Task: estimate the HSE06 ΔSCF on r²SCAN+rVV10 geometries result for a C atom (in a molecule with no bond to the surface; bonded to 3 H and C; one of 8 alike) of intact adsorbed Hf(NEt2)4 on α-cristobalite SiO2(101) with 4.9 Q³ silanols/nm² (coverage 0.61 × 10¹⁴ cm⁻²) (remark: not checked against measurements; at best metastable, as a reacted form is lower).
Answer: core-level C 1s binding-energy shift (relative to C bonded to 3 H and C in gaseous Hf(NEt2)4) 0.29 eV